Calculated properties

Ge2TiNbO6 (R3) was studied in vdW-DF-C09, where its density of states within about 0.2 eV of the Fermi level equals 0.459 states/eV per atom.
Within DFT (r2SCAN), hexagonal BaMgOPo (P63mc) (under biaxial strain of +3% in the (0001) plane) is found to have a lowest optical phonon at the zone centre (negative if imaginary) of 38.12 cm⁻¹.
tetragonal ordered Mg0.5Zn0.5O (I41/amd) was studied in DFT-PBEsol, where its formation energy equals -2.1 eV per atom.
Within DFT (r2SCAN), tetragonal HfZr3V4Ge4 (I4mm) is found to have a volume of 17 Å³ per atom.
Within DFT (r2SCAN), tetragonal ScPd2Cu (P4/mmm) is found to have a density of states within about 0.2 eV of the Fermi level of 0.330 states/eV per atom, a mean Fermi velocity of 2.865 10⁵ m/s, a Drude plasma energy (mean over directions) of 2.697 eV, a Drude plasma energy (in the basal plane) of 2.695 eV, a Drude plasma energy (along c) of 2.702 eV and a resistivity times mean free path, ρλ (mean over directions) of 41.44 10⁻¹⁶ Ω m².
monoclinic Ba4SbICl4 (Cm) was studied in PBEsol0+SOC, where its computed band gap equals 2.8 eV.
Within DFT-PBEsol, tetragonal YNb2Ru3 (P4/mmm) is found to have a formation energy of -0.3 eV per atom.
Within DFT (r2SCAN), orthorhombic InAl6P7 (Imm2) is found to have a volume of 21 Å³ per atom.
tetragonal bismuth oxytelluride (I4/mmm) (ε_[001] = +1%, uniaxial) was studied in r²SCAN+D3(BJ), where its energy relative to the unstrained cell equals 0.553 meV/atom and its uniaxial stress, positive in tension equals 0.886 GPa.
Within DFT (r2SCAN), CoAuP (P4/nmm) is found to have a density of 11.37 g/cm³, a mean distance to the nearest neighbour of 2.280 Å, a lattice constant a of 3.895 Å and a lattice constant c of 5.524 Å.
Within hybrid DFT (HSE06), tetragonal CaIrMnSi2 (I-4m2) is found to have a transverse speed of sound in a polycrystal of 3.212 km/s and an elastic Debye temperature of 411.9 K.
hexagonal RbAu5 (P6/mmm) was studied in BEEF-vdW, where its density of states within about 0.2 eV of the Fermi level equals 0.240 states/eV per atom.
monoclinic AuNO2F6 (P2/m) was studied in HSE06+D3(BJ), where its formation energy equals -0.7 eV per atom.
cubic Ca6GeO8 (Fm-3m) was studied in rigid-ion Morse (force field), where its shear modulus (Hill average) equals 66.92 GPa, its Young's modulus (Hill average) equals 167.8 GPa, its elastic constant C11 equals 226.9 GPa, its elastic constant C12 equals 56.65 GPa, its elastic constant C44 equals 56.95 GPa and its Poisson's ratio (Hill average) equals 0.253.
Within r²SCAN+rVV10, tetragonal TiIn3 (I4/mmm) is found to have a volume of 21 Å³ per atom.
In the lab, unstrained Zr3Sn (A15, Pm-3n) shows a band gap of 0 eV (a metal, no gap). orthorhombic Zr3Sn (Cmcm) (keeping the Ti3Sn lattice) was studied in hybrid DFT (HSE06), where its computed band gap equals 0.0 eV.
Within DFT (r2SCAN), cubic Hf3As4 (I-43d) is found to have a formation energy of -0.9 eV per atom.
Within rVV10, LaMo2Si2C (P4/mmm) is found to have a volume of 17 Å³ per atom.
Within WC, orthorhombic Rb4I3BrF4 (Amm2) ([001] axis strained by +1.5%, remaining dimensions unchanged) is found to have an energy relative to the unstrained cell of 1.416 meV/atom and a uniaxial stress, positive in tension of 1.039 GPa.
Within HSE06+BSE, LuScAs2O8 (I-4m2) (remark: doubtful) is found to have a binding energy of the lowest direct exciton of 0.667 eV and a refractive index at 589 nm with excitons of 1.974.
Within DFT (r2SCAN), trigonal SrCa2O3 (P-3m1) is found to have a hole mass (harmonic mean over directions) of 0.882 m_e.
hexagonal PtPd5 (P-6m2) was studied in EAM (force field), where its elastic constant C44 equals 38.15 GPa, its Poisson's ratio (Hill average) equals 0.380, its longitudinal speed of sound in a polycrystal equals 4.552 km/s, its transverse speed of sound in a polycrystal equals 2.005 km/s and its elastic Debye temperature equals 274.4 K.
monoclinic Al2In2SnO8 (C2/m) was studied in PBEsol+D3, where its energy of mixing from In4SnO8 and Al4SnO8 in the C2/m structure equals 8.581 meV/atom.
HgCd3S2Se2 (Pmm2) (on the lattice of HgMg3S2Se2) was studied in PBE0, where its computed band gap equals 2.0 eV.
rhombohedral YHfP2 (R-3m) was studied in PET-MAD-S 1.6 (machine-learned potential) (remark: without LO-TO splitting), where its highest zone-center phonon frequency equals 338 cm⁻¹.
Within DFT-PBEsol, NaLiTe (P4/nmm) (remark: doubtful) is found to have a mean electron effective mass of 0.20 electron masses.
Within TPSSh, MgAgAs-type LuNiSb is found to have a computed band gap of 0.4 eV.
Within DFT-PBEsol, rhombohedral ScGaZnO4 (R3m) (under biaxial strain of +1.5% in the (0001) plane) is found to have a lowest optical phonon at the zone centre (negative if imaginary) of 103.0 cm⁻¹, a mean electronic relative permittivity of 4.488, a long-wavelength refractive index (mean over directions) of 2.118 and a birefringence (extraordinary less ordinary index) of -0.026.
MnPb (P213) was studied in PET-OMat-S (machine-learned potential) (remark: without LO-TO splitting), where its highest zone-center phonon frequency equals 150 cm⁻¹.
Within hybrid DFT (HSE06), orthorhombic ordered Mg0.5Zn0.5Pd (Cmmm) is found to have a computed band gap of 0.0 eV.
Within DFT (r2SCAN), monoclinic RhPt5 (C2/m) (remark: without LO-TO splitting) is found to have a highest zone-center phonon frequency of 207 cm⁻¹.
cubic Sr2LuPO6 (Fm-3m) (input cell with Fm-3m symmetry) was studied in DD-RSH-CAM, where its computed band gap equals 8.3 eV.